Calculated properties

According to LAK on r2SCAN geometries, a Ga atom (neighbours O at 1.81, 1.86, 1.88 and 1.90 Å; H at 2.10 Å; nearest metal Zn at 2.97 Å; 2.1 Å from the defect) at interstitial H (charge 0; as H on metal; nearest metals Zn at 1.7 Å, Ga at 2.1 Å, Zn at 2.8 Å, Ga at 3.2 Å and In at 3.4 Å) in a-InGaZnO$_4$ (cooling rate 3 K/ps) (remark: a learned potential made the glass; this form is never the stable one in HSE06) has a net s spin on the atom (in its PAW sphere) of -0.006 electrons, a net p spin on the atom (in its PAW sphere) of -0.007 electrons and a net d spin on the atom (in its PAW sphere) of 0.005 electrons.